According to r2SCAN + T-matrix and Boltzmann transport, a Mg-on-Zn substitution in zinc-blende ZnSe (No. 216) (N_defect = 1E+20 cm-3, zero defect charge) (remark: this method missed its lab check) has an average inverse relaxation time for phonon-defect scattering at 0.5 THz of 0.012 ns⁻¹, an average inverse relaxation time for phonon-defect scattering at 1 THz of 0.23 ns⁻¹, an average inverse relaxation time for phonon-defect scattering at 1.5 THz of 2.3 ns⁻¹, an average inverse relaxation time for phonon-defect scattering at 2 THz of 9.2 ns⁻¹ and an average inverse relaxation time for phonon-defect scattering at 3 THz of 24 ns⁻¹.
According to LAK on r2SCAN geometries, an O atom (bonded to 2 In, 1 Ga and 1 Zn; 3.38 Å from the defect) at an O vacancy holding one H (charge +1; as H on metal; the missing O was bonded to 1 Ga and 2 Zn; nearest metals Ga at 1.6 Å, Zn at 2.0 Å, Zn at 2.1 Å, Zn at 3.4 Å and Ga at 3.6 Å) in underdense amorphous InGaZnO4 of density 5.24 g/cm³ (remark: such values missed their lab check; a learned potential made the glass; the sign means little, as η is near 1) has a ¹⁷O quadrupolar coupling constant C_Q of -1.87 MHz.
According to binary-encounter-Bethe (BEB) theory on Hartree-Fock orbitals with an ωB97M-V threshold, gaseous LaFCl2 (name: dichlorofluorolanthanum) (remark: not checked against measurements; Hartree-Fock's electronic state may differ from DFT's) has a 12 eV total electron ionisation (EI) cross-section of 0.0890 Å², a 15 eV total electron ionisation (EI) cross-section of 1.68 Å², a 20 eV total electron ionisation (EI) cross-section of 4.46 Å², a 30 eV total electron ionisation (EI) cross-section of 7.95 Å², a 50 eV total electron ionisation (EI) cross-section of 11.1 Å² and a 70 eV total electron ionisation (EI) cross-section of 11.8 Å².
At the ωB97M-V//ωB97X-D3(BJ) level, gaseous NEtMe (name: ethylmethylaminyl radical) shows an electron affinity E(optimized neutral) − E(optimized anion) of 0.57 eV.
According to transition-state theory on HSE06-D3(BJ)//r2SCAN+rVV10, the reaction SiH3Me → SiH2Me* + H* (SiH3Me = methylsilane) on bare (100)-oriented Si0.5Ge0.5 surface reconstructed into a p(2×2) pattern of tilted dimers (at a gas pressure of 10 Pa, in a 1.22 nm² simulation cell) (remark: r2SCAN+rVV10 missed its lab check on sticking probabilities; a lower path may exist; one random arrangement of the alloy) has an Arrhenius activation energy for reaction from the adsorbed state (250 °C) of 0.47 eV, a log10 of the rate constant from the adsorbed state in s⁻¹ at 250 °C of 8.2, a log10 of the rate constant of the reverse reaction in s⁻¹ at 250 °C of -4.2 and a log10 of the one-way (forward) rate per site in s⁻¹ at 250 °C, with no reverse reaction of 3.3.
According to r2SCAN+rVV10 on rescaled r2SCAN geometries, I interstitial migration in W (wolfram) (No. 229) (remark: not checked against measurements; the small cell strains the interstitial, raising its energy; the small cell strains the saddle, raising its energy) has a migration energy for three-dimensional diffusion excluding zero-point energy of 0.43 eV and an energy barrier to diffusion in 3D with zero-point vibrational energy from r2SCAN of 0.41 eV.
At the PBEsol on HSE06 geometries level, the vacancy-C pair (V_O–C_O) in o-hafnium dioxide (No. 29) (charge -1, spin 1/2, on the O site with 3 Hf at a mean 2.10 Å and the O site with 4 Hf at a mean 2.18 Å, about C1 symmetry, nucleus: Hf with 6 O at 2.09 to 2.21 Å, with the most spin) (remark: this charge is never the stable one; the electron may be partly the host's own) shows a Voronoi spin population of the atom of 0.291 electrons.
According to G0W0@r2SCAN + r2SCAN relaxation energies, a Sb-on-Al substitution in Al7N8Sc (No. 8) (chemically ordered alloy, 2a site, 4 N neighbors, mean bond length 1.91 Å) (remark: the host's gap may be too narrow; not converged with the cell's size; not checked against measurements) has a (1-/0) charge transition level above the VBM of 4.55 eV and a (2-/1-) charge transition level above the VBM of 4.69 eV.
At the r2SCAN meta-GGA level, Y on Ga's site in beta-Ga2O3 (C2/m) (on the 4i site with 6 O neighbours at a mean 2.00 Å) (remark: this charge state isn't settled) shows a shortest Y–O bond length, q = +1 of 2.14 angstrom and an Y dopant offset from the lattice site at q = +1 of 0.23 angstrom.
According to rev-vdW-DF2, Co(tmeda)Cl adsorbed on Al/Co-terminated CoAl(110) (tmeda: tetramethylethylenediamine) (remark: this method missed its lab check; some starts fell apart, so it may be short-lived) has a formation energy relative to Co(s), CH4(g), NH3(g), HCl(g) and H2(g) of 3.68 eV.
At the rev-vdW-DF2 level, the band of the bend of OH bonded to Si (mixed with the motion of the slab's own bonds; Si-O stretch of OH bonded to Si; the higher in wavenumber of 2 such; 5 modes per cell) at the reacting site before the step O-H* + MoOCl4 → O-MoOCl3* + HCl on (101)-oriented alpha-cristobalite SiO2 with 4.9 Q3 Si-OH surface sites per nm² (1.6 nm² supercell) (remark: not checked against measurements) shows an integrated IR absorption intensity per cell, polarised along the surface normal of 140 km/mol.
According to binary-encounter-Bethe (BEB) theory on Hartree-Fock orbitals with an ωB97M-V threshold, gaseous Rh(CO)(PMe3) (name: carbonyl(trimethylphosphine)rhodium) (remark: not checked against measurements; Hartree-Fock's electronic state may differ from DFT's) has a 50 eV total electron ionisation (EI) cross-section of 19.4 Å², a 70 eV total electron ionisation (EI) cross-section of 20.6 Å², a 100 eV total electron ionisation (EI) cross-section of 20.2 Å², a 200 eV total electron ionisation (EI) cross-section of 16.3 Å², a 500 eV total electron ionisation (EI) cross-section of 9.67 Å² and a 1000 eV total electron ionisation (EI) cross-section of 5.90 Å².